DFT results

With BLYP+D3(BJ), we obtain for Tl incorporated on the Cd sublattice in a sheet of CdI<sub>2</sub> (substituted fraction x = 1/12) a computed widest gap in the density of states around E<sub>F</sub> of 1.773 eV and a computed E<sub>gap</sub> (HOMO-LUMO) of 0.063 eV.